Calculated properties

crystal, space group, functional, mean atomic volume [Å³ per atom]
Al1 B3 N3 P1, "P-6m2, no. 187", rev-vdW-DF2, 13.2
Ca2 O6 Sn1 Ta1, "P4/mmm, no. 123", PET-OMat-S (machine-learned potential), 13.8